Calculated properties

Calculations on Nb(OEt)5 adsorbed on α-cristobalite SiO2(101) with 4.9 single silanols per nm² (intact molecule, surface coverage 0.61 nm^-2) with r2SCAN+rVV10 yield a shortest bond from adsorbate Nb to surface O of 2.38 Å, a shortest hydrogen bond (O-H···O, from the surface's H to the acceptor) of 1.55 Å, a largest change in Nb-O bond length on adsorption of 0.095 Å and a largest change in C-O bond length on adsorption of 0.027 Å.